First-principles data

gaseous CHF2CH2, name: 2,2-difluoroethyl radical / ωB97M-V//ωB97X-D3(BJ) / F 2p share of the extra electron's orbital in the fragmented anion: 85 % / C 2p share of the extra electron's orbital in the fragmented anion: 8 % / root-mean-square radius of the extra electron's orbital in the fragmented anion: 1.3 Å
gaseous CH2FCF2, name: 1,1,2-trifluoroethyl radical / ωB97M-V//ωB97X-D3(BJ) / F 2p share of the extra electron's orbital in the fragmented anion: 83 % / C 2p share of the extra electron's orbital in the fragmented anion: 12 % / root-mean-square radius of the extra electron's orbital in the fragmented anion: 1.3 Å